Computed values

a regular Ge-Ge bond near the interface of nitrided GeO2 on Ge(001), 1.1 Å into the Ge from interface 2, at a site bonded to 3 Ge + 1 N, Fermi level at the VBM of Ge by HISS (remark: one site in one model; its rebonding leaves an atom further out short of a bond; not checked against measurements) -> E_form in charge state q = +1, referenced to the as-built neutral configuration 1.26 eV
regular Si atom (as a self-trapping site) near the interface of HfO2/SiO2 on Si(001), 2.5 Å into the amorphous SiO2 from interface 4, the lower (001) face of Si against SiO2, at a site bonded to 4 O, Fermi level at the VBM of Si by HISS (remark: one site in one model; not checked against measurements) -> E_form in charge state q = 0, referenced to the as-built neutral configuration 0.00 eV